Computed values

potassium permanganate (KMnO4) (space group Pnma)
functional: hybrid DFT (HSE06)
computed band gap: 3.32 eV

Ag2SrP4O12 (space group P4/nbm)
functional: DFT (r2SCAN)
computed band gap: 3.23 eV

Cu2RhGa intermetallic (space group F-43m)
functional: DFT (r2SCAN)
computed band gap: 0.00 eV

TlPrSe2O8 (space group R-3)
functional: hybrid DFT (HSE06)
remark: 4f levels left out
computed band gap: 5.73 eV